Simulation summary

Compound & Case & Functional & Remark & Result \\
\hline
gaseous Sn(allyl)Me3 & name: (allyl)trimethyltin & PBE0-D3(BJ)//ωB97X-D3(BJ) & not checked against measurements; the ion is at best metastable & adiabatic electron affinity (EA_a) -0.39 eV; vertical detachment energy of the anion 0.79 eV \\
two-atom system of uncharged Ne and Ta in free space & lowest state identified, atoms colliding head-on, vs. initial relative kinetic energy & scalar-relativistic CCSD(T) & not checked against measurements & distance of closest approach at 1000 eV 0.509 Å; distance of closest approach at 3000 eV 0.3488 Å \\